DFT results

According to r2SCAN+rVV10, the band of the bend of OH bonded to Si (mixed with the Si-O stretch of OH bonded to Si; motion of the slab's own bonds; 2 modes per cell) at the reacting site before the step O-H* + SiMe2(NMe2)2 → O-SiMe2(NMe2)* + HNMe2 on low-cristobalite SiO2(101) (single-silanol coverage: 4.9 nm⁻²) (1.6 nm² surface cell) (remark: not checked against measurements) has an IR band intensity per simulation cell (electric field along the surface normal) of 7.5 km/mol.
At the rev-vdW-DF2 level, the band of the rock of CH3 bonded to C (mixed with the rock of CH2 bonded to C and Ru; the lower in wavenumber of 2 such; 2 modes per cell) at the reacting site after the step Ru(dmbd)(CO)3 → Ru(dmbd)(CO)2* + CO (dmbd = 2,3-dimethylbutadiene) on β-Si3N4(0001) covered with NH2 (6.0 nm⁻²) and NH (6.0 nm⁻²) (1.5 nm² surface cell) (remark: not checked against measurements; the product may have lower forms) shows an IR band intensity per simulation cell (electric field along the surface normal) of 0.7 km/mol.
According to r2SCAN+rVV10, the band of the wag of SiH2 bonded to two Si (mixed with the bend of SiH bonded to Cl and two Si; one mode per cell) at the reacting site before the step Cl* + H* → HCl(g) (with both atoms from the first of two neighbouring top atoms that aren't dimerised (SiH-Cl and SiH-H); each site atom also has an outer H) on (001) face of silicon (2×1 structure, rest of the surface covered with H) (2.4 nm² surface cell) (remark: not checked against measurements) has an IR band intensity per simulation cell (electric field along the surface normal) of 0.0 km/mol.
According to GGA-PBEsol, the band of the skeletal bend at N bonded to two C and Hf (mixed with the skeletal bend at Hf bonded to N and six O; the lower in wavenumber of 2 such; one mode per cell) at the reacting site after the step SiMe2(NMe2)2 → SiMe2(NMe2)* + NMe2* on HfO2(-111) (monoclinic, clean surface) (1.3 nm² surface cell) (remark: not checked against measurements; the product may have lower forms; less sure, as it couples to atoms that were held) has an IR band intensity per simulation cell (electric field along the surface normal) of 6.5 km/mol.
At the r2SCAN+rVV10 level, the band of the O-H stretch of hydrogen-bonded OH bonded to Ga and In (one mode per cell) at the reacting site before the step O-H* + MoO2Cl2 → O-MoO2Cl* + HCl on a-InGaZnO4 with 6.9 surface OH sites per nm² (1.2 nm² surface cell) (remark: not checked against measurements; one small patch, and a learned potential made the glass) shows an IR band intensity per simulation cell (electric field along the surface normal) of 9.2 km/mol.